Y2PtIn [P4/mmm] by r2SCAN -> Fermi-level DOS projected onto Y 4d orbitals (per eV per Y atom) 0.57, Fermi-level DOS projected onto Pt 5d orbitals (per eV per Pt atom) 0.24, Fermi-level DOS projected onto In 5s orbitals (per eV per In atom) 0.042, Fermi-level DOS projected onto In 5p orbitals (per eV per In atom) 0.41
Tl3Cr2PaS6 [C2/m] by r2SCAN -> Fermi-level DOS projected onto Tl 6s orbitals (per eV per Tl atom) 0.039, Fermi-level DOS projected onto Tl 6p orbitals (per eV per Tl atom) 0.42, Fermi-level DOS projected onto Cr 3d orbitals (per eV per Cr atom) 0.49, Fermi-level DOS projected onto Pa 6d orbitals (per eV per Pa atom) 0.073, Fermi-level DOS projected onto Pa 5f orbitals (per eV per Pa atom) 1.28, Fermi-level DOS projected onto S 3p orbitals (per eV per S atom) 0.065
Y3Pd4In2 [C2/m] by r2SCAN -> Fermi-level DOS projected onto Y 4d orbitals (per eV per Y atom) 0.79, Fermi-level DOS projected onto Pd 4d orbitals (per eV per Pd atom) 0.21, Fermi-level DOS projected onto In 5s orbitals (per eV per In atom) 0.032, Fermi-level DOS projected onto In 5p orbitals (per eV per In atom) 0.63
Nb7Rh [R-3m] by r2SCAN -> Fermi-level DOS projected onto Nb 4d orbitals (per eV per Nb atom) 0.66, Fermi-level DOS projected onto Rh 4d orbitals (per eV per Rh atom) 0.35
Ba4SnBi [I41/amd] by r2SCAN -> Fermi-level DOS projected onto Ba 5d orbitals (per eV per Ba atom) 0.39, Fermi-level DOS projected onto Sn 5s orbitals (per eV per Sn atom) 0.030, Fermi-level DOS projected onto Sn 5p orbitals (per eV per Sn atom) 0.079, Fermi-level DOS projected onto Bi 6s orbitals (per eV per Bi atom) 0.025, Fermi-level DOS projected onto Bi 6p orbitals (per eV per Bi atom) 0.035
V12MoSi3 [Pmmm] by r2SCAN -> Fermi-level DOS projected onto V 3d orbitals (per eV per V atom) 1.02, Fermi-level DOS projected onto Mo 4d orbitals (per eV per Mo atom) 0.22, Fermi-level DOS projected onto Si 3p orbitals (per eV per Si atom) 0.11
LaYInSn [Amm2] by r2SCAN -> Fermi-level DOS projected onto La 5d orbitals (per eV per La atom) 0.90, Fermi-level DOS projected onto La 4f orbitals (per eV per La atom) 0.057, Fermi-level DOS projected onto Y 4d orbitals (per eV per Y atom) 0.91, Fermi-level DOS projected onto In 5s orbitals (per eV per In atom) 0.014, Fermi-level DOS projected onto In 5p orbitals (per eV per In atom) 0.30, Fermi-level DOS projected onto Sn 5s orbitals (per eV per Sn atom) 0.007
V3MnRh4 [Pmc21] by r2SCAN -> Fermi-level DOS projected onto V 3d orbitals (per eV per V atom) 0.92, Fermi-level DOS projected onto Mn 3d orbitals (per eV per Mn atom) 0.36, Fermi-level DOS projected onto Rh 4d orbitals (per eV per Rh atom) 0.33